amorphous InGaZnO4 of low density (4.75 g/cm³), O atom (bonded to 2 In and 1 Ga; 3.24 Å from the defect) at an O vacancy holding one H (charge -1; as H on metal; the missing O was bonded to 2 In and 1 Zn; nearest metals In at 2.1 Å, In at 2.1 Å, Zn at 2.2 Å, Zn at 2.7 Å and Zn at 3.6 Å) by LAK on r2SCAN geometries (remark: such values missed their lab check; a learned potential made the glass; metals trap two of the electrons, and in HSE06 such forms are almost never as stable as charge +1) → oxygen-17 quadrupolar coupling C_Q 5.55 MHz